* TiNbCo2Pt2Al2 (space group Pmmm), 1:1 superlattice: r2SCAN calculated energy band gap 0.00 eV
* FeNiB2 (space group Pmc2_1): PBEsol calculated energy band gap 0.00 eV
* CoRhNi2Cu2 (space group Pmm2), 1:1 superlattice: PET-OMat-S (machine-learned potential) E_f 0.09 eV/atom
* V2NbCN2 (space group Amm2): r2SCAN density of states within about 0.4 eV of the Fermi energy 0.352 states/eV per atom
* CuZnO2 (space group P3m1): PBE volume per atom 12.1 Å^3/atom
* BaSrZn2N2F2 (space group P4mm), 1 + 1 superlattice: PET-MAD-S 1.6 (machine-learned potential) GH 26.14 GPa, Young's modulus E in the Hill approximation 70.75 GPa, max. Γ phonon freq. (computed cell) 433.0 1/cm, νH 0.354, speed of sound (longitudinal, polycrystalline) 4.470 km s⁻¹, transverse sound velocity vt of the polycrystalline aggregate 2.127 km s⁻¹
* Al2GaP2As (space group Imm2): PBE density 3.318 g/cm³, average nearest-neighbour interatomic distance 2.399 angstrom, lattice parameter a 3.949 angstrom, b-axis length 11.84 angstrom, lattice constant c 5.576 angstrom, mean interatomic distance between aluminum and its 4 nearest neighbouring atoms 2.412 angstrom
* Re4S2Se5Te (space group P3m1): PBEsol density of states within about 0.4 eV of the Fermi energy 0.685 states/eV per atom
* BiSbSeTe2, ultrathin sheet, parallel bilayer, Te-on-Sb stacking: PBE+D3(BJ) (remark: doubtful) ionization energy 4.87 eV
* TaS2, ultrathin sheet: LDA (VWN) density of states within about 0.2 eV of the Fermi energy 0.506 states/eV per atom
* Cs2Na2TeS (space group P21/m), 2 + 2 superlattice: PBE low-frequency dielectric constant 10.2
* WS2, ultrathin sheet, bilayer, 180° twist, S on top of W: PW91 calculated energy band gap 1.36 eV
* AuInSe2, sheet: PBE+D3(BJ) E_f -0.12 eV/atom
* MgCdZn2O4 (space group Pm), 2:2 superlattice: SevenNet-l3i5 (machine-learned potential) volume per atom 13.4 Å^3/atom
* WSe2, ultrathin sheet, bilayer, 180° twist, Se above a hollow site: r2SCAN+rVV10 E_vac − E_CBM 3.69 eV
* PdPtNi2Zn4 (space group Pmmm), 1:1 superlattice: PBE bulk modulus B 151 GPa
* Pb3CdTe2Se2 (space group P2_1/m), 2:2 superlattice: PBEsol electron effective mass m* 0.15 m0
* TiMo2RuC2 (space group Imm2): PBEsol volume per atom 11.9 Å^3/atom
* ZrTiN2 (space group P-6m2), 1:1 superlattice: PBE density of states within about 0.4 eV of the Fermi energy 0.313 states/eV per atom
* Ni4SbPAs2 (space group Pmm2), 1:1 superlattice: PET-OMat-S (machine-learned potential) volume per atom 14.8 Å^3/atom
* W2CrMoN4 (space group P-6m2), 2:2 superlattice: PBE density of states within about 0.4 eV of the Fermi energy 0.508 states/eV per atom
* Co3Ag (space group P6_3/mmc): PBE calculated energy band gap 0.00 eV
* Bi4O4TeS (space group P4/nmm), 2 + 2 superlattice: PBE density 8.995 g/cm³, average nearest-neighbour interatomic distance 2.547 angstrom, lattice parameter a 3.943 angstrom, lattice constant c 25.16 angstrom, mean interatomic distance between tellurium and its 22 nearest neighbouring atoms 3.777 angstrom, mean interatomic distance between sulfur and its 22 nearest neighbouring atoms 3.605 angstrom
* GaS, sheet: PBE+D3(BJ) E_f -0.68 eV/atom